{"formula": "hexagonal Nd3Lu3CrSbTe", "sg": "P-6, #174", "xc": "DFT-PBEsol", "atomic volume [Å^3/atom]": 26.8}
{"formula": "orthorhombic Fe3NS2", "sg": "Imm2, #44", "xc": "DFT-r2SCAN", "atomic volume [Å^3/atom]": 15.6}